Calculated properties

LAK on r2SCAN geometries run on non-crystalline In-Zn oxide of metal composition In:Zn = 2:1, In atom (with a share of the trapped electrons; neighbours O at 2.07, 2.14 and 2.22 Å; nearest metal Zn at 2.58 Å; 1.84 Å from the defect) at an O vacancy (charge 0; the missing O was bonded to 3 In and 1 Zn; nearest metals Zn at 1.8 Å, In at 1.8 Å, In at 2.5 Å, In at 2.7 Å and Zn at 3.8 Å) (remark: such values missed their lab check, which had only other elements; a learned potential made the glass; the sign means little, as η is near 1) finished: quadrupole coupling C_Q of ¹¹⁵In = 304 MHz, field-gradient asymmetry η = 0.98
HSE06 on r2SCAN geometries run on amorphous InGaZnO_x (In/Ga/Zn molar ratio 3/2/1), In atom (bonded to 6 O; to 5 O without the defect; 3.76 Å from the defect) at interstitial H (charge -1; as a hydroxyl; nearest metals Ga at 2.4 Å, In at 2.8 Å, Zn at 2.9 Å, Zn at 3.0 Å and Ga at 3.6 Å) (remark: such values missed their lab check, which had only other elements; a learned potential made the glass; it may ionize in a larger cell; metals trap two of the electrons, and in HSE06 such forms are almost never as stable as charge +1; includes a lasting rearrangement of the glass) finished: quadrupole coupling C_Q of ¹¹⁵In = -187 MHz